{"compound": "tetragonal LaCoAs", "space_group": "I41md, no. 109", "method": "PBEsol+SOC", "density of states within about 0.2 eV of the Fermi level [states/eV per atom]": 1.034}
{"compound": "rhombohedral Ta2GaC", "space_group": "R-3m, no. 166", "method": "HSE06", "lowest optical phonon at the zone centre (negative if imaginary) [cm⁻¹]": 109.3}